1. orthorhombic BaYAuSe₃ in Pnma: r2SCAN+rVV10 electric field gradient V_zz at Au 7.32 ×10²¹ V/m², EFG asymmetry parameter η at the Au site 0.18, abs(C_Q) for Au 96.8 MHz, highest Au NQR frequency 48.7 MHz
2. rhombohedral CaSn(BO₃)₂ in R3̄, aluminum-on-tin substitution, growth conditions most conducive to defect formation: r2SCAN with HSE06 band edges (remark: further charges may be stable) defect formation energy E^f for a mid-gap Fermi level 0.44 eV
3. CrRuIr2 in P4/mmm, 193Ir Mössbauer spectrum: r²SCAN ΔE_Q(Ir) -0.77 mm/s, electric field gradient V_zz at Ir -4.76 ×10²¹ V/m², EFG asymmetry parameter η at the Ir site 0.55
4. triclinic C₁₄H₁₆AuS₆ in P1̄: r2SCAN+rVV10 electric field gradient V_zz at Au 14.0 ×10²¹ V/m², EFG asymmetry parameter η at the Au site 0.74, abs(C_Q) for Au 185 MHz, highest Au NQR frequency 101 MHz
5. orthorhombic Ca₅TaN₄F₂ in Amm2: HSE theoretical minimum direct band gap 1.23 eV, theoretical E_g^SOC 1.04 eV
6. SrFeN3 in Cmcm: r2SCAN with spin–orbit coupling Fe orbital moment for magnetization along the b axis 0.022 Bohr magnetons, μ_orb of Fe (spins ∥ a) 0.015 Bohr magnetons
7. tetragonal Y₂MnCuC in P4/mmm: r2SCAN with spin–orbit coupling orbital magnetic moment of manganese with spins along c 0.003 Bohr magnetons, μ_orb of Mn (spins ∥ a) 0.004 Bohr magnetons
8. hexagonal Nb₂MoB₆ in P6/mmm: r²SCAN C33 429 GPa
9. monoclinic Sc₄Pd₅Au in C2/m, 197Au nuclear gamma resonance (NGR) spectrum: r²SCAN ΔE_Q(Au) 2.79 mm/s, electric field gradient V_zz at Au 23.0 ×10²¹ V/m², EFG asymmetry parameter η at the Au site 0.96
10. tetragonal La₂IrCu₃Sn₄ in P4̄m2: r²SCAN abs(C_Q) for Ir 216 MHz, highest Ir NQR frequency 108 MHz
11. Sr8Cu3In4N5 in Immm, holes: r2SCAN with spin–orbit coupling (remark: The undoped crystal's own electrons and holes change the coefficient by 10 μV/K or more up to 10²⁰ per cm³ at 300 K, up to 10²¹ at 600 K and up to 10²¹ at 900 K, and the second set's often at heavier doping and lower temperature too. Those values, of which some even have their sign reversed, hang on the overlap, and on giving electrons and holes the same relaxation time. r2SCAN can close a real gap) 900 K Seebeck coefficient when doped to 1e+18 carriers per cubic centimeter 8 μV K⁻¹, 900 K Seebeck coefficient when doped to 1e+19 carriers per cubic centimeter 8 μV K⁻¹, 900 K Seebeck coefficient when doped to 1e+20 carriers per cubic centimeter 9 μV K⁻¹
12. CdInAsS in R3m, As vacancy: DD-RSH-CAM transition level ε(+3/+1) measured from the VBM 0.14 eV, transition level ε(+3/+1) measured down from the CBM 0.95 eV
13. cubic TaNbVMo in F4̄3m: r2SCAN with spin–orbit coupling MAE/V 0.021 MJ/m³, E_MCA 0.0087 meV per magnetic atom
14. hexagonal MoNiP₂ in P6₃/mmc, negative charge carriers (e⁻): HSE06 with spin–orbit coupling 900 K Seebeck coefficient when doped to 1e+18 carriers per cubic centimeter -3 μV K⁻¹, 900 K Seebeck coefficient when doped to 1e+19 carriers per cubic centimeter -3 μV K⁻¹
15. triclinic Pb₂B₂O₅ in P1, europium-on-lead substitution, Wyckoff 1a (0.66, 0.47, 0.66), at the chemical potential limit that most favors the defect: r2SCAN with HSE06 band edges formation energy (charge +1, Fermi level at VBM) -0.65 eV
16. Y6IrSe5 in C2/m, 193Ir Mössbauer spectrum: r²SCAN ΔE_Q(Ir) 2.72 mm/s, electric field gradient V_zz at Ir 16.9 ×10²¹ V/m², EFG asymmetry parameter η at the Ir site 0.52